Simulation summary

At the r2SCAN level, hexagonal LaRh₆Ge₄ in P-6m2, no. 187 shows a ΔHf of -0.79 eV per atom.
At the r2SCAN+U level, monoclinic KUCl₄ in C2/c, no. 15 shows a ΔHf of -2.21 eV per atom.